Compound	Symmetry	System	lab value	Theory	B_0 [GPa]
CaGaNO	Pca21	-	-	MACE-MPA-0 (machine-learned potential)	101
Al5Zn	Cmmm	-	-	SevenNet-0 (machine-learned potential)	70
AgInTe2	I-42d	-	bulk modulus = 29.6 GPa (chalcopyrite)	DFT (r2SCAN)	42
CsRb3Gd4S8	R-3m	on the lattice of CsRb3Gd4Se8	-	HSE12	25
Ga7As4Sb3	R3	on the lattice of In7As4Sb3	-	DFT (r2SCAN)	18
BaPbUCoO6	P4/nmm	-	-	SevenNet-0 (machine-learned potential)	77
Tl2PbSe2O8	R-3m	-	-	SevenNet-0 (machine-learned potential)	11
CoRu4WTa2	C2/m	-	-	PET-OMat-S (machine-learned potential)	254